{"formula": "LiWF6 (lithium tungsten fluoride)", "sg": "P-1, triclinic", "xc": "r2SCAN+U", "average tungsten spin moment with its induced spin polarisation included [μ_B]": 1}